First-principles data

We ran r²SCAN+U on BaIn$_{2}$TiF$_{8}$ (P2/m, monoclinic) and found that its hole effective mass along [010] is 0.67 m_e, its hole effective mass m$_{h}$* at 11° from the (100) normal is 1.6 m_e and its hole effective mass m$_{h}$* at 11° from [001] is 8.1 m_e.

When PuCl4 (P2/c) is calculated with r²SCAN+rVV10, the ΔH$_{f}$ is -2.07 eV atom⁻¹.

When monoclinic KPb₂UBr₈ (P2/m) is calculated with r²SCAN+U, the electron effective mass along the b axis is 0.36 m_e, the electron effective mass at 10° from the c axis is 1.3 m_e and the electron effective mass at 10° from the normal to the bc plane is 3.8 m_e.

We ran DFT (r2SCAN) on V$_{2}$Rh$_{5}$Pt$_{5}$ (C2/m, monoclinic) and found that its imaginary part of the interband dielectric function at 0.5 eV is 158, its imaginary part of the interband dielectric function at 0.75 eV is 108, its imaginary part of the interband dielectric function at 1 eV is 98, its imaginary part of the interband dielectric function at 1.25 eV is 83, its imaginary part of the interband dielectric function at 1.5 eV is 71 and its imaginary part of the interband dielectric function at 2 eV is 43.

We ran r²SCAN shifted to the HSE06 gap on ordered MgSe$_{0.5}$S$_{0.5}$ (P-4m2, tetragonal) and found that its refractive index n (λ → ∞) is 2.03, its electronic part of the relative permittivity (ε$_{el}$) is 4.10, its refractive index at 589 nm is 2.09, its birefringence Δn at long wavelengths is 0.005, its birefringence Δn at 589 nm is 0.006 and its V$_{d}$ is 21.

We ran r²SCAN+rVV10 on technetium(IV) chloride (Pbca, orthorhombic) and found that its electron effective mass m* is 31.00 m_e.

When Ba2Au4InBi3 (P-4m2) is calculated with r²SCAN+rVV10, the unscreened free-carrier plasma energy ħω_p is 3.65 eV, the minimum Drude plasma frequency over polarization directions is 2.08 eV, the energy of the lowest plasmon mode is 10.79 eV, the solar absorptance at zero transmittance is 44 %, the luminous transmittance of a 10 nm thick film is 26 % and the hyperbolic spectral bandwidth Δ(ħω) is 0.00 eV.

When Mn2CuSn2 (Pmma) is calculated with DFT (r2SCAN), the plasma frequency is 2.84 eV, the RMS Fermi velocity is 3.79 ×10⁵ m/s, the ρ·λ is 25.2 ×10⁻¹⁶ Ω m², the minimum plasma frequency is 2.17 eV, the largest principal plasma frequency is 3.47 eV and the ρλ product along the best axis is 19.3 ×10⁻¹⁶ Ω m².

When KUH$_{2}$Br$_{8}$ (P-1, triclinic) is calculated with hybrid DFT (HSE06), the computed min. direct gap is 2.95 eV.

We ran r²SCAN+rVV10 on PbTe$_{2}$ (I4/mcm, tetragonal) and found that its incompressibility is 44 GPa.

When ordered Hf$_{0.5}$Zr$_{0.5}$S$_{3}$ (Pm, monoclinic) is calculated with r²SCAN+rVV10 shifted to the HSE06 gap, the refractive index at 589 nm normal to the ab plane is 2.74, the refractive index n$_{a}$ at 589 nm is 3.03 and the index of refraction for b-polarized light (589 nm) is 3.11.

When C6H5K2NaO7 (P-1) is calculated with r²SCAN+rVV10, the density of states effective mass for electrons is 2.3 m_e, the effective density of states in the conduction band at room temperature is 8.6e+19 per cm³, the ΔE to next CB is 0.12 eV, the m$_{h}$* is 7.3 m_e, the m$_{dh}$* is 7.0 m_e and the effective density of states in the valence band at room temperature is 4.6e+20 per cm³.

We ran r²SCAN+rVV10 on C$_{6}$H$_{5}$IN$_{2}$O$_{2}$ (P-1, triclinic) and found that its hole eff. mass (14° from [111]) is 4.8 m_e, its hole eff. mass (23° from [1−1−1]) is 8.3 m_e and its hole eff. mass (8° from [01−1]) is 12 m_e.

We ran DFT (r2SCAN) on V$_{2}$Ru$_{3}$Si (Cmmm, orthorhombic) and found that its logarithmic derivative of the magnetic moment with respect to volume is 3.82 and its bulk modulus of elasticity is 263 GPa.

We ran hybrid DFT (HSE06) on Rb$_{2}$YOs$_{3}$O$_{12}$ (R-3m, rhombohedral) and found that its computed E$_{g}$ is 0.00 eV.

We ran r²SCAN+U on Na$_{9}$U$_{3}$Si$_{4}$O$_{20}$F$_{2}$ (P2/m, monoclinic) and found that its elastic constant C$_{44}$ is 25.5 GPa, its elastic constant C$_{55}$ is 31.0 GPa, its elastic constant C$_{66}$ is 38.9 GPa, its elastic constant C$_{15}$ is -2.5 GPa, its elastic constant C$_{25}$ is 1.4 GPa and its elastic constant C$_{35}$ is -0.4 GPa.

When YRuAl$_{4}$ (Pmma, orthorhombic) is calculated with DFT (r2SCAN), the (ρλ)_max (worst transport axis) is 27.6 ×10⁻¹⁶ Ω m².

When RhPd$_{3}$Cu$_{12}$ (P4/mmm, tetragonal) is calculated with DFT (r2SCAN), the V$_{zz}$(Rh) is -2.24 ×10²¹ V/m² and the Rh quadrupolar asymmetry parameter η$_{Q}$ is 0.00.

We ran r²SCAN+rVV10 on V$_{2}$Te$_{9}$ (C2/c, monoclinic) and found that its V$_{zz}$(V) is 2.91 ×10²¹ V/m², its V quadrupolar asymmetry parameter η$_{Q}$ is 0.48, its absolute value of the nuclear quadrupole coupling constant of vanadium is 3.66 MHz and its highest zero-field quadrupole resonance frequency of the V nuclei is 0.766 MHz.

We ran DFT (r2SCAN) on Hf$_{2}$IrIn (P4/mmm, tetragonal) and found that its logarithmic derivative of the magnetic moment with respect to volume is 3.87 and its bulk modulus of elasticity is 139 GPa.

When AcMgON (Pca2$_{1}$, orthorhombic) is calculated with hybrid DFT (HSE06), the computed min. direct gap is 2.14 eV, the computed band gap with SOC is 1.93 eV and the computed min. direct gap (incl. SOC) is 1.95 eV.

When ZrMnRh$_{4}$Zn$_{2}$ (P4/mmm, tetragonal) is calculated with DFT (r2SCAN), the maximum integrated spin magnetization within an atomic sphere is 3.86 μ_B.

We ran DFT (r2SCAN) on CaAu$_{3}$AlSn (C2/c, monoclinic) and found that its plasma frequency is 3.92 eV, its RMS Fermi velocity is 6.50 ×10⁵ m/s, its ρ·λ is 22.5 ×10⁻¹⁶ Ω m², its minimum plasma frequency is 2.98 eV, its largest principal plasma frequency is 5.04 eV and its ρλ product along the best axis is 14.9 ×10⁻¹⁶ Ω m².

When V2MnRh (P4/mmm) is calculated with DFT (r2SCAN), the partial DOS of V 3d states at E$_{F}$ per eV and V atom is 0.86, the partial DOS of Mn 3d states at E$_{F}$ per eV and Mn atom is 0.54 and the partial DOS of Rh 4d states at E$_{F}$ per eV and Rh atom is 0.53.

When MgGaRhO$_{4}$ (P4$_{1}$22, tetragonal) is calculated with DFT (r2SCAN), the V$_{zz}$(Mg) is 0.42 ×10²¹ V/m², the Mg quadrupolar asymmetry parameter η$_{Q}$ is 0.37, the absolute value of the nuclear quadrupole coupling constant of magnesium is 2.04 MHz, the highest zero-field quadrupole resonance frequency of the Mg nuclei is 0.598 MHz, the V$_{zz}$(Ga) is -2.53 ×10²¹ V/m² and the Ga quadrupolar asymmetry parameter η$_{Q}$ is 0.84.

When TiCoIrAl (F-43m, cubic) is calculated with DFT (r2SCAN), the 3d orbital population per Ti atom (occupied states) is 2.9, the occupied Ti 3d band centre relative to E$_{F}$ is -2.84 eV, the 3d orbital population per Co atom (occupied states) is 7.8, the occupied Co 3d band centre relative to E$_{F}$ is -2.31 eV, the 5d orbital population per Ir atom (occupied states) is 8.1 and the occupied Ir 5d band centre relative to E$_{F}$ is -3.71 eV.

We ran DFT (r2SCAN) on 237Np Mössbauer spectroscopy of Na$_{2}$LaNpS$_{4}$ (P2/m, monoclinic) and found that its neptunium isomer shift referenced to NpAl$_{2}$ is 24 mm/s.

We ran DFT (r2SCAN) on Mg2Ag5Sn2 (Amm2) and found that its d$_{NN}$(Mg–Ag) is 2.78 Å, its d$_{NN}$(Ag–Sn) is 2.80 Å and its minimum Ag–Ag interatomic distance is 2.82 Å.

When calcium dihydroxide (P2$_{1}$/c, monoclinic) is calculated with DFT (r2SCAN), the computed E$_{g}$ is 5.17 eV.

We ran DFT (r2SCAN) on Mg$_{2}$HfFeRh$_{4}$ (P4/mmm, tetragonal) and found that its DOS at the Fermi level (SOC included) is 0.19 per eV per atom and its E$_{coh}$ (SOC) is 5.04 eV atom⁻¹.

We ran DFT (r2SCAN) on MnRhPdSn (I-4m2, tetragonal) and found that its mean net atomic charge of Mn from Bader analysis is 0.87 e, its mean net atomic charge of Rh from Bader analysis is -0.81 e, its mean net atomic charge of Pd from Bader analysis is -0.65 e and its mean net atomic charge of Sn from Bader analysis is 0.58 e.

When ordered Y$_{3}$In$_{0.75}$Al$_{0.25}$ (P4/mmm, tetragonal) is calculated with DFT (r2SCAN), the mean net atomic charge of Y from Bader analysis is 0.77 e, the mean net atomic charge of In from Bader analysis is -2.30 e and the mean net atomic charge of Al from Bader analysis is -2.28 e.